RaI2 (Pnma): calculated and measured properties

### Density
| source | value | notes |
|---|---|---|
| lab | 5.83 g/cm³ | BaI2 type, orthorhombic, X-ray diffraction |
| r²SCAN+rVV10 | 5.99 g/cm³ | calculated |